Simulation summary

With HSE06, we obtain for NaScTiO4 in Pnma a calculated bandgap of 4.14 eV. Calculations on the H₂N–Si(O)(O)–Si–PH₂ surface dimer under −0.5% strain with PBE yield a sum of the strain and steric energies of 0.62 eV per dimer and an IP of 4.20 eV. Calculations on Si: the Si(001) surface with 1 C, 2 F and 1 H added, and 1 Si removed, structure ec4532 with our DFT code (PBEsol) yield an energy referenced to the starting point of -7.10 eV. With r2SCAN, we obtain for tetragonal AcGaSi in I4₁md, no. 109 a calculated bandgap of 0.00 eV. Calculations on the (101̄0) surface of hexagonal ordered Zr₀.₅Ti₀.₅O in P6̄, no. 174 with r2SCAN yield a surface energy of 1.87 J m⁻². With VASP (PBE, initial state), we obtain for the H₃CO–Si(O)–S–Si–H surface dimer a 2p core-level shift (CLS) of the right-hand silicon atom of 0.26 eV. Calculations on CuBeSeI in P-4m2 with r²SCAN+rVV10 yield a calculated density of 5.33 g/cm3, a ΔE vs. competing phases of 165 meV/atom and a cohesive energy of 3.45 eV atom⁻¹. With r²SCAN+rVV10, we obtain for trigonal LaZrTaO₆ in P312, no. 149 a calculated density of 6.55 g/cm3, a ΔE vs. competing phases of 72 meV/atom and a cohesive energy of 7.54 eV atom⁻¹. With r2SCAN, we obtain for tetragonal TmZrSb in I4/mmm, no. 139 an E_f of -0.89 eV atom⁻¹. Calculations on monoclinic Li₂SeO₃ in C2/m, no. 12 with HSE06 yield a calculated bandgap of 5.38 eV. With r²SCAN+rVV10, we obtain for cubic ordered InBr₀.₅Cl₀.₅ in Fm3̄m, no. 225 a net magnetic moment μ of 0.00 μB per atom. Calculations on MgO in P63/mmc with r2SCAN yield a calculated density of 3.56 g/cm3 and a cohesive energy of 5.16 eV atom⁻¹. Measurements on MgO (Fm-3m) find a cohesive energy of 239 kcal/mol (six-coordinate structure). Measurements on MgO (periclase, Fm-3m) find a density of 3581 kg/m³ (X-ray density). With r²SCAN+rVV10, we obtain for cubic Pt₂Al in Fm3̄m, no. 225 a net magnetic moment μ of 0.00 μB per atom. With r²SCAN+rVV10, we obtain for tetragonal KLu₄Au₅ in P4/mmm, no. 123 a net magnetic moment μ of 0.00 μB per atom. With PBE, we obtain for the (101̄1) surface of hexagonal La₂Ac in P6/mmm, no. 191 a surface energy of 0.72 J m⁻². Calculations on BaSn2H in P3m1 with r²SCAN+rVV10 yield a calculated density of 5.71 g/cm3, a ΔE vs. competing phases of 106 meV/atom, a cohesive energy of 3.31 eV atom⁻¹ and a total density of states (TDOS) at E_F of 0.39 per eV per atom. With r²SCAN+rVV10, with faces that a learned potential relaxed and DFT didn't, we obtain for tetragonal AgTe₃ in P4/mmm, no. 123 (face: (0 0 1)) a 5 nm particle formation energy from slabs optimized with a machine learning potential rather than DFT of 0.090 eV atom⁻¹. Calculations on tetragonal Ra₃Ga₂O₅Br₂ in I4/mmm, no. 139 with r²SCAN+rVV10 yield a calculated density of 7.70 g/cm3, a ΔE vs. competing phases of 131 meV/atom and a cohesive energy of 4.77 eV atom⁻¹. With r²SCAN+rVV10, we obtain for rhombohedral LiBiF₆ in R3̄, no. 148 an E_f of -2.39 eV atom⁻¹. Calculations on Cs2ZnO2 in I4/mmm with r²SCAN+rVV10 yield an atomic volume of 26.0 Å³ per atom. Calculations on NiCu2Zn in P4/mmm with PBE yield a calculated density of 8.68 g/cm3, a ΔE vs. competing phases of 2 meV/atom, a cohesive energy of 3.35 eV atom⁻¹ and a total density of states (TDOS) at E_F of 0.27 per eV per atom. Calculations on ATO-GaPO₄ with Cd substitution and a charge-balancing H⁺ with our DFT code (PBE-D3) yield an energy released on binding NH₃ of 123 kJ/mol, an energy released on binding H₂O of 68.8 kJ/mol, a calculated density of 2.97 g/cm3 and a diameter of the largest sphere that can pass through the pores of 3.7 angstrom. With r²SCAN+rVV10, we obtain for monoclinic TlPb₂BrCl₆ in C2/m, no. 12 an E_f of -1.17 eV atom⁻¹. With r2SCAN, we obtain for orthorhombic ZnBe₂O₃ in Imm2, no. 44 a shear modulus μ of 109 GPa and a Young's modulus E of 276 GPa.